Calculated properties

crystal, symmetry, case, theory, calculated bandgap energy [eV]
Ni3N, P6322, "(11-20) surface, 11.4 Å film", GAM, 0.0